Simulation summary

MoWS4 [P-6m2], Cr substituting for Mo, 1 in 4 | GGA-PBE (remark: doubtful: it includes the strain energy of another functional's geometry) | substitution energy 0.9 eV
ordered Ga0.25Al0.75N [Pm, no. 6], silicon incorporated on the aluminum sublattice (Si_Al) (site 1 of 3), 1 out of 12 | GGA-PBEsol | substitution energy 2.6 eV
ordered Si0.5Ge0.5 [Cm, no. 8], lead incorporated on the germanium sublattice (Pb_Ge) (site 2 of 7), 1 out of 21 | GGA-PBE | substitution energy 1.1 eV
Ga1 Ge1 In3 Te5 [C2, no. 5], bismuth incorporated on the tellurium sublattice (Bi_Te) (site 5 of 5), 1 out of 15 | rev-vdW-DF2 (remark: doubtful: it includes the strain energy of another functional's geometry) | substitution energy 0.7 eV